crystal  symmetry  system  theory  remark  result  lab value
Cr3 O8 Sn1  P2  -  hybrid DFT (HSE06)  -  largest spin moment on one atom 2.266 μB  -
BaCu3O4  Cmmm  -  DFT-LDA  doubtful  largest spin moment on one atom 0.000 μB  -
Ba1 Ce1 Co2 O6  P4/mmm  -  hybrid DFT (HSE06)  doubtful  largest spin moment on one atom 0.006 μB  -
Ba1 F6 Na1 V1  P312  +1% biaxial strain parallel to (0001), zero out-of-plane strain  DFT (PBEsol)  -  largest spin moment on one atom 1.799 μB; energy relative to the unstrained cell 1.021 meV/atom; mean in-plane stress, positive in tension 1.125 GPa  -
Ca1 Co1 S6 Sr2  P21/c  ferromagnetic  hybrid DFT (HSE06)  -  largest spin moment on one atom 0.212 μB  -
Cr1 Cs1 S7 Sb2  C2  -  r2SCAN+rVV10  -  largest spin moment on one atom 2.985 μB  -
Mn1 Te2  Pnnm  -  hybrid DFT (HSE06)  -  largest spin moment on one atom 3.598 μB  Mn1 Te2 (cubic, Pa-3): ordered moment = 5 μB (for Mn, 4.2 K)
ordered VPtS3Te0.5Se0.5  Cm  -  HSEsol  -  largest spin moment on one atom 1.408 μB  -
Fe1 Mg1 Sn1  P4/nmm  all spins aligned parallel  TM  -  largest spin moment on one atom 2.402 μB  -
F4 Mn1 Tl2  I4/mmm  at the lattice parameters of Cs2MnF4  DFT (r2SCAN)  -  largest spin moment on one atom 4.606 μB  -
F6 Mn1 Ti1  Fm-3m  -1.5% biaxial strain parallel to (111), zero out-of-plane strain  optB88-vdW  -  largest spin moment on one atom 4.499 μB  -
Cr1 Mg2 N4 Ta1  P2/m  uniaxial strain ε = -0.75% along [100]  hybrid DFT (HSE06)  -  largest spin moment on one atom 2.787 μB; energy relative to the unstrained cell 0.829 meV/atom; uniaxial stress, positive in tension -3.377 GPa  -
alpha-MnMoO4-type CrVO4  C2/m  at 4.5 GPa  PBE0  -  largest spin moment on one atom 2.808 μB  CrVO4 (Cmcm) at ambient pressure: ordered moment = 2.1 μB (for Cr, 4.2 K)
F3 Fe1 H6 O3  R3m  -  LDA+U  not the ground state  largest spin moment on one atom 4.226 μB  -
As2 Cu3 O8  P-1  -  hybrid DFT (HSE06)  not the ground state  largest spin moment on one atom 0.788 μB  -
Mn1 O1 P1 Si1  Pmc21  -  hybrid DFT (HSE06)  -  largest spin moment on one atom 3.988 μB  -